Calculated properties

| Formula | Symmetry | experiment | Functional | Density [g/cm³] | Energy above competing phases [meV/atom] |
|---|---|---|---|---|---|
| nickel(III) oxide | R-3 | Ni2O3 (phase not stated): density 4.83 g/cm³ | r²SCAN+U | 6.04 | 41 |